First-principles data

Within hybrid DFT (HSE06), Hg on Sn's site in rutile SnO2 (P42/mnm) (charge 0, spin 1, about D2h symmetry, nucleus: Sn with 6 O at 2.04 to 2.07 Å, 3.75 Å from the atom with the most spin, mean of 4 alike) (remark: the isotropic part lacks core polarization) is found to have a smallest-magnitude principal value of the ¹¹⁹Sn hyperfine tensor of 36.1 MHz, an intermediate-magnitude principal value of the ¹¹⁹Sn hyperfine tensor of 42.6 MHz and a largest-magnitude principal value of the ¹¹⁹Sn hyperfine tensor of 43.1 MHz.